DFT results

[r2SCAN] amorphous InGaZnO4 of low density (5.24 g/cm³), O atom (bonded to 3 In at 2.05 to 2.16 Å), defect-free, quenched sample 3 (remark: such values missed their lab check; a learned potential made the glass): ¹⁷O quadrupolar coupling constant C_Q = 5.01 MHz, quadrupole asymmetry parameter η = 0.32